With r2SCAN, we obtain for FeNi8Pt2 (C2/m) a total magnetic moment per atom of 0.88 Bohr magnetons per atom. With r2SCAN, we obtain for Cu2BaGe2 (P4/nmm) a g(EF) of 0.49 per eV per atom.